Computed values

## Li3HoSb2 (space group P-3m1)
DFT (r2SCAN) results
L*: 71
CIE 1976 a* coordinate: 1
b*: 4
chroma C*: 4

## CaPt2O6 (space group P-31m)
DFT (r2SCAN) results
L*: 49
CIE 1976 a* coordinate: -7
b*: -1
chroma C*: 8

## L12 Pu3Ga
DFT (r2SCAN) results
L*: 82
CIE 1976 a* coordinate: 1
b*: 1
chroma C*: 1

## TaNb2W (space group Fm-3m)
DFT (r2SCAN) results
L*: 79
CIE 1976 a* coordinate: 0.00
b*: 2
chroma C*: 2

## ZrTa6Sn6 (space group P6/mmm)
DFT (r2SCAN) results
L*: 77
CIE 1976 a* coordinate: 1
b*: 3
chroma C*: 3

## LaTh3As4 (space group Cmmm)
r2SCAN+rVV10 results
L*: 58
CIE 1976 a* coordinate: 0.00
b*: -9
chroma C*: 9

## ScMgZrCu (space group P4mm)
DFT (r2SCAN) results
L*: 81
CIE 1976 a* coordinate: 3
b*: -1
chroma C*: 4

## LaYTe2 (space group R3m)
r2SCAN+rVV10 results
L*: 52
CIE 1976 a* coordinate: 4
b*: 4
chroma C*: 6